CuWTi in I4mm, no. 107 by SevenNet-l3i5 (machine-learned potential) (remark: doubtful: it relaxed to a cell whose proportions differ from the given one's by over 8%) → bulk modulus 122 GPa
Ru3Ta5 in Cmmm, no. 65 by GGA-PBEsol → bulk modulus 260 GPa
Na2Cs2OIBr in I4mm, no. 107 by GGA-PBEsol → bulk modulus 13 GPa
CuBeP in F-43m, no. 216 by GGA-PBEsol → bulk modulus 128 GPa
RbZnBi in P-6m2 by GGA-PBEsol → bulk modulus 23 GPa
AlGaSeS in P3m1, no. 156 by PBEsol+D3(BJ) → bulk modulus 39 GPa
CaLa2SnN in P4/mmm by GGA-PBEsol → bulk modulus 72 GPa
Ir3CoW2 in R-3m, no. 166 by GGA-PBEsol (remark: not the ground state) → bulk modulus 335 GPa
ScTiPt2 in Pmma by SevenNet-l3i5 (machine-learned potential) → bulk modulus 148 GPa
Cu7Ge in Fm-3m by BEEF-vdW → bulk modulus 116 GPa
V2NSb in P63/mmc, no. 194 by PET-OMAD-S (machine-learned potential) → bulk modulus 161 GPa
GaAuLaCd in F-43m, no. 216 by GGA-PBEsol → bulk modulus 78 GPa